First-principles data

- tetragonal AgCuHgGeTe4 (I-4, tetragonal): DFT-HSE06 calculated smallest direct gap 0.49 eV
- monoclinic Hg2Zn2TeSe3 (C2, monoclinic): Boltzmann equation in r2SCAN+rVV10 relative coherence contribution to the lattice thermal conductivity at 300 K (BTE, r2SCAN) 12.69 %, ratio of maximum to minimum directional lattice thermal conductivity at 300 K from the Boltzmann transport equation with the r2SCAN functional 1.16, r2SCAN BTE phonon thermal conductivity κ_ph in the direction of poorest heat conduction at 300 K 0.74 W/(m·K), mean phonon Γ/ω at 300 K (r2SCAN BTE) 5.08 %, orientation-averaged phonon thermal conductivity at 300 K from r²SCAN Boltzmann transport calculations 0.81 W/(m·K)
- KAuSe2 (P4/mbm): DFT-HSE06 calculated smallest direct gap 1.90 eV
- orthorhombic Cu2NiTeO6 (Ibca, orthorhombic), temperature: 300: r2SCAN+U (remark: without scattering by spins) largest eigenvalue of κ_lat (r2SCAN+U, phonon BTE, T = 300 K) 1.54 W/(m·K), r2SCAN+U BTE mean phonon thermal conductivity at 300 K neglecting phonon-isotope scattering 1.53 W/(m·K), lattice thermal conductivity along the a axis at 300 K from the Boltzmann transport equation with r2SCAN+U 1.54 W/(m·K), b-axis lattice thermal conductivity κ_l at T = 300 K from Boltzmann transport theory at the r²SCAN+U level 1.51 W/(m·K), c-axis lattice thermal conductivity at 300 K from the Boltzmann transport equation with r2SCAN+U 1.53 W/(m·K)
- monoclinic Zr8O3N(101) surface (P2/m, monoclinic): DFT-r2SCAN specific surface energy 2.0 J m-2
- maricite-type AgMnVO4: r2SCAN+U density ρ 5.26 g/cm³, energy above the convex hull of competing phases 11 meV per atom
- tetragonal HgSnAs2 (I-42d, tetragonal), temperature: 300: DFT-PBEsol PBEsol-BTE ratio of four-phonon to total scattering for heat-transporting modes at T = 300 K 37.8 %, PBEsol BTE phonon MFP at 50% thermal conductivity accumulation at 300 K 32.5 nm
- triclinic Pd3Ag6Au2 (P-1, triclinic): DFT-r2SCAN volume 17 Å^3/atom
- TiFeP (Pnma): DFT-r2SCAN volume 13 Å^3/atom
- orthorhombic LaTe5 (Cmcm, orthorhombic): r2SCAN, intrinsic part, bands filled at 300 K r2SCAN spin Hall conductivity with spin polarization parallel to the spin current 126 ħ/e S/cm, spin Hall conductivity σ_SH from the r2SCAN meta-GGA 52 ħ/e S/cm
- tetragonal MgHg2CdTe4 (I-42m, tetragonal): r2SCAN+rVV10 with independent particles and G0W0's gap spread in the absorption edge across light polarizations 0.04 eV, ε_∞ (IPA) 8.06, photovoltaic efficiency limit for an absorber thickness of 30 nm 10.9 %, abs. coeff. (589 nm) 6.80 per μm
- monoclinic Hg4In5Te (C2/m, monoclinic): r2SCAN+rVV10 bandwidth of hyperbolic dispersion 0.00 eV, CIELAB chroma 4, CIE L* 91, red–green coordinate a* -2, b* (yellowness/blueness) 3, lowest plasma energy ħω_p over all polarisations 5.47 eV